Simulation summary

LaRbK₂I₆ [R3, rhombohedral] by r2SCAN0 => calculated band gap 5.77 eV
Pb2TiSnO6 [P4mm] by TPSSh => calculated band gap 2.48 eV
LiO2Cl [C2/c] by PBEsol+D3 => calculated band gap 1.82 eV
TiMoCo6 [P4/mmm] by vdW-DF-cx => calculated band gap 0.00 eV
Sr₆SSe₃Te₂ [C2/m, monoclinic] by HSE => calculated band gap 2.68 eV
YSI [Pmmn, orthorhombic] by HSE06+D3 => calculated band gap 3.67 eV
Lu₂Te₃ [P2₁/m, monoclinic] by HSE => calculated band gap 1.45 eV
HfZrIr2As2 [P-4m2] by r2SCAN0 => calculated band gap 1.59 eV